Calculated properties

We ran GGA-PBEsol on Ni₂MgP₂ in Fmmm and found that its atomic volume is 13 A^3/atom.